1. 4H-silicon carbide, As–Cl complex (As_{Si}–Cl_{C}), 4H structure, net charge +2, Cs-symmetric geometry: HSE06 at r2SCAN's lattice mean distance from Cl to 3 Si neighbours (for the defect's Cl) 2.242 Å